DFT results

[DFT (PBEsol)] ThSi2-type yttrium disilicide, +1.5% biaxial strain in the (001) plane: density of states N(E) averaged over approximately E_F ± 0.2 eV = 0.448 states/eV per atom, strain energy per atom = 2.079 meV per atom, average in-plane stress (tensile positive) = 1.317 GPa
[hybrid DFT (HSE06)] Cd₃Cu (No. 25), on the lattice of Ag3Cu: density of states N(E) averaged over approximately E_F ± 0.2 eV = 0.209 states/eV per atom
[HISS] YPdP (P63/mmc), +1% biaxial strain in the (0001) plane (remark: doubtful: the k-mesh, or the interpolation on it, may be too coarse): density of states N(E) averaged over approximately E_F ± 0.2 eV = 0.226 states/eV per atom
[DFT (PBEsol)] WRu₅N₃ (No. 156): density of states N(E) averaged over approximately E_F ± 0.2 eV = 0.996 states/eV per atom
[OFR2] NiAg₃ (No. 123): density of states N(E) averaged over approximately E_F ± 0.2 eV = 0.612 states/eV per atom, mean magnitude of the group velocity on the Fermi surface = 4.610 10⁵ m/s
[TM] MgLaPd₂Si (No. 119), on the lattice of MgLaPd2Ga: density of states N(E) averaged over approximately E_F ± 0.2 eV = 0.738 states/eV per atom
[HISS+SOC] NbMo₂ (No. 63), at 4 GPa: density of states N(E) averaged over approximately E_F ± 0.2 eV = 0.354 states/eV per atom
[TM] La₂Pt₄ZnAg₃ (No. 21): density of states N(E) averaged over approximately E_F ± 0.2 eV = 0.386 states/eV per atom
[PBEsol+SOC] inverse Heusler Ti₂CoAl: density of states N(E) averaged over approximately E_F ± 0.2 eV = 1.046 states/eV per atom, largest local magnetic moment (spin contribution) = 1.121 μ_B, largest magnitude of the atomic orbital moment μ_L = 0.021 μ_B
[WC] Ag₂MnPbSe₄ (No. 121) (remark: doubtful: it relaxed to a cell whose proportions differ from the given one's by over 8%): density of states N(E) averaged over approximately E_F ± 0.2 eV = 0.438 states/eV per atom, near-E_F spin polarization = 63.72 %, largest local magnetic moment (spin contribution) = 3.614 μ_B
[r²SCAN+SOC] SrLa₂Hg₃ (No. 123), +4.5% shear strain between [100] and [001]: density of states N(E) averaged over approximately E_F ± 0.2 eV = 0.913 states/eV per atom, strain energy per atom = 4.364 meV per atom, shear stress = 1.042 GPa
[r²SCAN+SOC] ordered GeS₀.₅Te₀.₅ (No. 122): density of states N(E) averaged over approximately E_F ± 0.2 eV = 0.367 states/eV per atom
[DFT (r2SCAN)] scandium digermanide (No. 63), -1% biaxial strain in the (001) plane: density of states N(E) averaged over approximately E_F ± 0.2 eV = 0.367 states/eV per atom, strain energy per atom = 1.852 meV per atom, average in-plane stress (tensile positive) = -1.661 GPa
[MS-B86bl] CaGa₂Si₂ (No. 164), on the lattice of LaGa2Si2: density of states N(E) averaged over approximately E_F ± 0.2 eV = 0.329 states/eV per atom
[hybrid DFT (HSE06)] Cr3Si-type Ti₃Pt, +4.5% shear strain between [001] and [110]: density of states N(E) averaged over approximately E_F ± 0.2 eV = 0.817 states/eV per atom, strain energy per atom = 4.294 meV per atom, shear stress = 2.104 GPa
[HSEsol] FePt₂Ni (No. 123), -2.25% uniaxial strain along [001], other dimensions held: density of states N(E) averaged over approximately E_F ± 0.2 eV = 0.299 states/eV per atom, near-E_F spin polarization = -43.76 %, largest local magnetic moment (spin contribution) = 3.709 μ_B, strain energy per atom = 7.131 meV per atom, uniaxial normal stress (compression negative) = -7.473 GPa
[PBEsol+SOC] platinum monoboride (No. 194): density of states N(E) averaged over approximately E_F ± 0.2 eV = 0.469 states/eV per atom, mean magnitude of the group velocity on the Fermi surface = 4.850 10⁵ m/s
[hybrid DFT (HSE06)] In3TePS (P3m1) (remark: doubtful): density of states N(E) averaged over approximately E_F ± 0.2 eV = 0.228 states/eV per atom
[optB88-vdW] ordered Sr₀.₅Ca₀.₅Ir₂Ge₂ (No. 65), +1.5% biaxial strain in the (001) plane: density of states N(E) averaged over approximately E_F ± 0.2 eV = 0.282 states/eV per atom, strain energy per atom = 5.835 meV per atom, average in-plane stress (tensile positive) = 3.137 GPa
[hybrid DFT (HSE06)] Mg₂Ga (No. 189), on the lattice of Mg2Si (remark: doubtful): density of states N(E) averaged over approximately E_F ± 0.2 eV = 0.367 states/eV per atom
[DFT (PBEsol)] WIr2Ni (I4/mmm): density of states N(E) averaged over approximately E_F ± 0.2 eV = 0.890 states/eV per atom, mean magnitude of the group velocity on the Fermi surface = 3.567 10⁵ m/s, G_VRH = 163.5 GPa, Hill-averaged Young's modulus = 423.3 GPa, c11 = 482.0 GPa, c12 = 265.1 GPa
[WC] zirconium dialuminide (No. 191): density of states N(E) averaged over approximately E_F ± 0.2 eV = 0.399 states/eV per atom, mean magnitude of the group velocity on the Fermi surface = 6.199 10⁵ m/s
[HISS] MgNi₂Si₂ (No. 139): density of states N(E) averaged over approximately E_F ± 0.2 eV = 0.370 states/eV per atom
[DFT (r2SCAN)] HfPtZn₂ (No. 216): density of states N(E) averaged over approximately E_F ± 0.2 eV = 0.371 states/eV per atom, mean magnitude of the group velocity on the Fermi surface = 4.549 10⁵ m/s